Formula, System, Functional, Remark, Result
isolated neutral V–Ni atom pair, "lowest electronic state found, relative to the separated-atom limit", scalar-relativistic r2SCAN, not checked against measurements; r2SCAN's free V atom has a configuration that isn't the lowest in CCSD(T), interaction energy at a separation of 1.4 Å 5.124 eV; interaction energy at a separation of 1.5 Å 2.085 eV; interaction energy at a separation of 1.6 Å 0.265 eV; interaction energy at a separation of 1.8 Å -1.459 eV; interaction energy at a separation of 2 Å -1.955 eV
isolated neutral Zn–I atom pair, "lowest electronic state found, relative to the separated-atom limit", scalar-relativistic r2SCAN, not checked against measurements, interaction energy at a separation of 2.2 Å -1.121 eV; interaction energy at a separation of 2.4 Å -1.544 eV
isolated neutral Rb–Rh atom pair, "lowest electronic state found, relative to the separated-atom limit", scalar-relativistic CCSD(T), "not checked against measurements; less sure, as one determinant describes the pair poorly", interaction energy at a separation of 2.2 Å -0.344 eV
isolated neutral V–Xe atom pair, "lowest electronic state found, relative to the separated-atom limit", scalar-relativistic LDA, not checked against measurements, interaction energy at a separation of 0.3 Å 7877.3 eV; interaction energy at a separation of 0.35 Å 5324.0 eV; interaction energy at a separation of 0.4 Å 3749.1 eV; interaction energy at a separation of 0.45 Å 2722.1 eV; interaction energy at a separation of 0.5 Å 1992.7 eV; interaction energy at a separation of 0.6 Å 1087.4 eV
isolated neutral Ca–Cs atom pair, "lowest electronic state found, relative to the separated-atom limit", scalar-relativistic LDA, not checked against measurements, interaction energy at a separation of 2 Å 7.014 eV; interaction energy at a separation of 2.2 Å 3.893 eV; interaction energy at a separation of 2.4 Å 2.274 eV; interaction energy at a separation of 2.6 Å 1.410 eV; interaction energy at a separation of 2.8 Å 0.899 eV; interaction energy at a separation of 3 Å 0.568 eV
isolated neutral Cd–Cs atom pair, "lowest electronic state found, relative to the separated-atom limit", scalar-relativistic PBE0, not checked against measurements, interaction energy at a separation of 1.4 Å 58.80 eV; interaction energy at a separation of 1.5 Å 41.12 eV; interaction energy at a separation of 1.6 Å 29.16 eV; interaction energy at a separation of 1.8 Å 15.22 eV; interaction energy at a separation of 2 Å 8.351 eV; interaction energy at a separation of 2.2 Å 4.792 eV
an isolated pair of neutral K and Ca atoms, "lowest electronic state found, relative to the separate atoms", scalar-relativistic r2SCAN, not checked against measurements, interaction energy at a separation of 1.8 Å 7.490 eV; interaction energy at a separation of 2 Å 4.328 eV; interaction energy at a separation of 2.2 Å 2.669 eV; interaction energy at a separation of 2.4 Å 1.743 eV; interaction energy at a separation of 2.6 Å 1.158 eV; interaction energy at a separation of 2.8 Å 0.761 eV
isolated neutral Cl–Cu atom pair, "lowest electronic state found, relative to the separated-atom limit", scalar-relativistic ωB97M-V, not checked against measurements, interaction energy at a separation of 1.1 Å 37.37 eV; interaction energy at a separation of 1.2 Å 22.58 eV; interaction energy at a separation of 1.3 Å 12.78 eV; interaction energy at a separation of 1.4 Å 6.297 eV; interaction energy at a separation of 1.5 Å 2.086 eV; interaction energy at a separation of 1.6 Å -0.587 eV
isolated neutral Se–Hf atom pair, "lowest electronic state found, relative to the separated-atom limit", scalar-relativistic Hartree-Fock, "not checked against measurements; lacks spin-orbit coupling, which matters here", interaction energy at a separation of 1 Å 196.0 eV; interaction energy at a separation of 1.1 Å 126.3 eV; interaction energy at a separation of 1.2 Å 82.54 eV; interaction energy at a separation of 1.3 Å 54.55 eV; interaction energy at a separation of 1.4 Å 36.46 eV; interaction energy at a separation of 1.5 Å 23.36 eV
an isolated pair of neutral B and Kr atoms, "lowest electronic state found, relative to the separate atoms", scalar-relativistic PBE0, not checked against measurements, interaction energy at a separation of 0.125 Å 8571.2 eV; interaction energy at a separation of 0.15 Å 6184.8 eV; interaction energy at a separation of 0.2 Å 3551.3 eV; interaction energy at a separation of 0.25 Å 2267.4 eV; interaction energy at a separation of 0.3 Å 1561.1 eV; interaction energy at a separation of 0.35 Å 1104.5 eV
isolated neutral Ba–W atom pair, "lowest electronic state found, relative to the separated-atom limit", scalar-relativistic r2SCAN, "not checked against measurements; lacks spin-orbit coupling, which matters here", interaction energy at a separation of 1.2 Å 132.9 eV; interaction energy at a separation of 1.3 Å 86.72 eV; interaction energy at a separation of 1.4 Å 56.76 eV; interaction energy at a separation of 1.5 Å 36.71 eV; interaction energy at a separation of 1.6 Å 23.11 eV; interaction energy at a separation of 1.8 Å 8.337 eV
isolated neutral H–Mo atom pair, "lowest electronic state found, relative to the separated-atom limit", scalar-relativistic ωB97M-V, not checked against measurements, interaction energy at a separation of 0.05 Å 8004.5 eV; interaction energy at a separation of 0.07 Å 5010.8 eV; interaction energy at a separation of 0.1 Å 2933.9 eV; interaction energy at a separation of 0.125 Å 2036.2 eV; interaction energy at a separation of 0.15 Å 1477.9 eV; interaction energy at a separation of 0.2 Å 861.1 eV
isolated neutral Ar–Ca atom pair, "lowest electronic state found, relative to the separated-atom limit", scalar-relativistic Hartree-Fock, not checked against measurements, interaction energy at a separation of 0.5 Å 841.7 eV; interaction energy at a separation of 0.6 Å 517.1 eV; interaction energy at a separation of 0.7 Å 340.1 eV; interaction energy at a separation of 0.8 Å 220.4 eV; interaction energy at a separation of 0.9 Å 144.1 eV; interaction energy at a separation of 1 Å 98.11 eV
isolated neutral N–Au atom pair, "lowest electronic state found, relative to the separated-atom limit", scalar-relativistic ωB97M-V, not checked against measurements, interaction energy at a separation of 1.8 Å -1.548 eV
an isolated pair of neutral N and Tc atoms, "lowest electronic state found, relative to the separate atoms", scalar-relativistic ωB97M-V, not checked against measurements, interaction energy at a separation of 0.45 Å 832.7 eV; interaction energy at a separation of 0.5 Å 617.9 eV; interaction energy at a separation of 0.6 Å 349.5 eV; interaction energy at a separation of 0.7 Å 194.8 eV; interaction energy at a separation of 0.8 Å 105.7 eV; interaction energy at a separation of 0.9 Å 56.23 eV
an isolated pair of neutral C and Cs atoms, "lowest electronic state found, relative to the separate atoms", scalar-relativistic MP2, not checked against measurements, interaction energy at a separation of 1.6 Å 4.261 eV; interaction energy at a separation of 1.8 Å 1.368 eV; interaction energy at a separation of 2 Å -0.051 eV; interaction energy at a separation of 2.2 Å -1.284 eV
isolated neutral As–Zr atom pair, "lowest electronic state found, relative to the separated-atom limit", scalar-relativistic CCSD(T), not checked against measurements, interaction energy at a separation of 0.4 Å 3924.5 eV; interaction energy at a separation of 0.45 Å 2816.1 eV; interaction energy at a separation of 0.5 Å 2091.9 eV; interaction energy at a separation of 0.6 Å 1118.1 eV; interaction energy at a separation of 0.7 Å 631.6 eV; interaction energy at a separation of 0.8 Å 383.7 eV
isolated neutral Ca–Kr atom pair, "lowest electronic state found, relative to the separated-atom limit", scalar-relativistic Hartree-Fock, not checked against measurements, interaction energy at a separation of 0.25 Å 7871.8 eV; interaction energy at a separation of 0.3 Å 5147.4 eV; interaction energy at a separation of 0.35 Å 3573.1 eV; interaction energy at a separation of 0.4 Å 2562.6 eV; interaction energy at a separation of 0.45 Å 1809.1 eV; interaction energy at a separation of 0.5 Å 1312.3 eV
isolated neutral Li–Zr atom pair, "lowest electronic state found, relative to the separated-atom limit", scalar-relativistic PBE0, not checked against measurements, interaction energy at a separation of 2.4 Å -0.620 eV
isolated neutral F–Au atom pair, "lowest electronic state found, relative to the separated-atom limit", scalar-relativistic r2SCAN, not checked against measurements, interaction energy at a separation of 0.6 Å 585.6 eV; interaction energy at a separation of 0.7 Å 334.3 eV; interaction energy at a separation of 0.8 Å 198.2 eV; interaction energy at a separation of 0.9 Å 119.6 eV; interaction energy at a separation of 1 Å 71.87 eV; interaction energy at a separation of 1.1 Å 42.07 eV
isolated neutral H–Mn atom pair, "lowest electronic state found, relative to the separated-atom limit", scalar-relativistic MP2, not checked against measurements, interaction energy at a separation of 0.25 Å 392.9 eV; interaction energy at a separation of 0.3 Å 261.6 eV; interaction energy at a separation of 0.35 Å 178.4 eV; interaction energy at a separation of 0.4 Å 124.4 eV; interaction energy at a separation of 0.45 Å 88.62 eV; interaction energy at a separation of 0.5 Å 64.38 eV
isolated neutral Cl–Ar atom pair, "lowest electronic state found, relative to the separated-atom limit", scalar-relativistic ωB97M-V, not checked against measurements, interaction energy at a separation of 2.8 Å 0.040 eV; interaction energy at a separation of 3 Å -0.007 eV